Al2TiO5 (dialuminium titanium pentaoxide) (space group No. 15) / HSE06 / net magnetic moment: 0.00 μB per atom